First-principles data

compound	case	theory	remark	¹⁷O quadrupole coupling constant [MHz]	integrated spin magnetization in the atom's Voronoi volume [electrons]
low quartz (SiO2)	zirconium substituting for silicon, charge -1, spin 1/2, about C2 symmetry, nucleus: O with 2 Si at 1.61 to 1.62 Å, 3.52 Å from the atom with the most spin, mean of 2 alike	r2SCAN on HSE06 geometries	a lower, rearranged state exists	-5.26	0.018